Computed values

Pb4Cd3SnSe8 in Pm, No. 6 was studied in r²SCAN, where its calculated largest gap near EF equals 0.496 eV and its calculated energy gap between occupied and unoccupied states equals 0.496 eV.